DFT results

| Crystal | Case | Method | Remark | ΔBE of Mg 2p3/2 vs. 10-fold C-coordinated Mg in gas-phase Mg(C5H5)2 [eV] |
|---|---|---|---|---|
| Ge(100)-(2×1):H with H–Ge–Ge–H dimers | Mg atom (in C5H5Mg; bonded to 5 C, and to Ge of the surface) of the adsorbed product of the step Ge-H* + MgCp2 → Ge-Mg(C5H5)* + CpH, adsorbate coverage of 0.78 per nm² | HSE06 ΔSCF on r2SCAN+rVV10 geometries | not checked against measurements; the product may have lower forms | -1.28 |
| pristine GaN(10$\bar{1}$0) | Mg atom (bonded to 4 C, and to 2 N of the surface) of intact adsorbed MgCp2, adsorbate coverage of 1.01 per nm² | PBEsol ΔSCF on r2SCAN+rVV10 geometries | not checked against measurements; partly dissociated, with a bond stretched by over 18% | -0.85 |